When YAg8 (#139) is calculated with r²SCAN, the smallest silver–silver separation d_min is 2.84 Å and the shortest Y–Ag distance is 2.98 Å.
When LiCmMo2O8 (I-4) is calculated with r²SCAN, the computed SOC-corrected band gap is 2.61 eV.
We ran r²SCAN on Y3Ni2Ge3 (#63) and found that its optical absorption per unit volume of a small spherical particle in water between 400 and 700 nm is 15 μm²/μm³ and its optical absorption per unit volume of a small spherical particle in water between 700 and 1350 nm is 6.0 μm²/μm³.
When Ac6MnGe2S14 (P3) is calculated with r2SCAN+rVV10, the band center ε_4s − E_VBM of occupied Ge states is -10.37 eV, the Ge 4p PDOS per atom integrated over occupied states is 2.2, the S 3p PDOS per atom integrated over occupied states is 4.6 and the band center ε_3p − E_VBM of occupied S states is -2.44 eV.